crystal; symmetry; case; theory; remark; result
orthorhombic TiSi2 (titanium disilicide); Cmcm; 0.2 at.% excess Ti; RPBE + dilute-defect thermodynamics; "the same calculation in r2SCAN missed its lab check on diffusion in compounds; a lower path may exist"; "Q_eff (Ti vacancy, ∥ c, 300 °C), formation plus migration 6.14 eV; effective activation energy for divacancy-mediated diffusion along the c axis at 300 °C (formation + migration) 4.55 eV; apparent activation energy for diffusion parallel to c by the Ti interstitial mechanism at 300 °C, formation and migration energies combined 5.06 eV"
CO2(ads) on Mo(111); -; -; r2SCAN+rVV10//rev-vdW-DF2; the same calculation in rev-vdW-DF2 missed its lab check; "energy of adsorption (negative = exothermic) -2.23 eV; formation energy w.r.t. H2O(g) + CH4(g) + H2(g) 0.09 eV"
Al adatom on freestanding monolayer 1T-PtS2; -; -; r2SCAN+rVV10; "the same atoms are lower as another defect; not checked against measurements"; binding energy of the free neutral atom to the sheet (positive if bound) 2.47 eV
rutile GeO2; P42/mnm; F on O's site next to a vacancy of Ge, in its lowest form at each charge; HSEsol; not checked against measurements; "relaxation volume ΔV_rel of the -3 charge state, Fermi energy at the valence band edge 7.4 Å^3; relaxation volume of the defect with charge -3, electron chemical potential at the CBM -17.6 Å^3; strain derivative of the defect formation energy, dE_f/dε, for biaxial tension in the (001) plane, q = -3, E_F at the VBM -241 meV/%; strain derivative of the defect formation energy under uniaxial tension along [100], charge state -3, Fermi level at the VBM -63 meV/%"
amorphous Al2O3 film on amorphous InGaZnO4; -; "Zn atom (bonded to 3 O at 2.04 to 2.18 Å and 1 Ga at 2.41 Å; 3.4 Å from the defect's centre; 1.8 Å into the amorphous InGaZnO4 from the interface) at C on O's site with added H (charge +3; 0.3 Å into the amorphous InGaZnO4 from the interface) in a stack"; PBEsol ΔSCF on HSE06 geometries; "atoms' shifts narrowly missed their lab check; one small model of the interface; includes a wider rearrangement of the stack; atoms move off their sites; a lower structure may be missing"; "ΔE_B(Zn 2p) referenced to the average line position inside the a-InGaZnO4 layer without the defect 0.61 eV; initial-state contribution to the Zn 2p core-level shift relative to the mean line position inside defect-free amorphous InGaZnO4 1.04 eV; final-state contribution to the Zn 2p core-level shift relative to the mean line inside defect-free amorphous InGaZnO4 -0.43 eV"
amorphous Al2O3 with 7.2×10¹⁴ OH/cm²; -; "reaction Ru(tmm)(CO)3 → Ru(tmm)(CO)2* + CO (Ru(tmm)(CO)3 = tricarbonyl(trimethylenemethane)ruthenium) at a full inhibitor layer of (dimethylamino)trimethylsilane (bound by SiMe3(NMe2) + H* → SiC3H9* + C2H7N; 2.7 per nm²), 1.11 nm² cell, gas at 10 Pa"; transition-state theory on ωB97M-V//r2SCAN+rVV10; "not checked against measurements; a higher saddle may lie on the way; from a constrained structure, not a true saddle; one patch of a glass that a learned potential made; the slab has a lower form; with estimated vibrations"; "activation energy for reaction out of the adsorbed state from the Arrhenius equation at 250 °C 2.81 eV; log10 of the surface reaction rate constant relative to the adsorbed state, k in s⁻¹, T = 250 °C -13.7; log10 of the reaction probability at 250 °C -25.5"
amorphous InGaZnO4 quenched at 3 K/ps; -; "Ga atom (bonded to 5 O; to 4 O without the defect; 3.32 Å from the defect) at an O vacancy (charge 0; the missing O was bonded to 2 In and 1 Zn; nearest metals Zn at 1.6 Å, In at 1.9 Å, In at 1.9 Å, Ga at 3.3 Å and Zn at 3.6 Å)"; r²SCAN; "not checked against measurements; a learned potential made the glass; with the core hole its sign may differ"; "initial-state Ga 1s binding energy relative to the average for gallium in the defect-free film 0.04 eV; initial-state chemical shift of the Ga 1s XPS binding energy from the same atom's defect-free value 0.04 eV"
amorphous SiO2 with 4.1 OH per nm²; -; "O atom (in a molecule with no bond to the surface; bonded to C and Si; accepting an H bond from O; one of 2 alike) of intact adsorbed SiPh(OMe)3, coverage 0.69 per nm²"; PBEsol ΔSCF on r2SCAN+rVV10 geometries; "not checked against measurements; one small patch, and a learned potential made the glass; the surface is metastable, as it has a lower form"; core-level O 1s binding-energy shift (relative to O bonded to C and Si in gaseous SiPh(OMe)3) 0.43 eV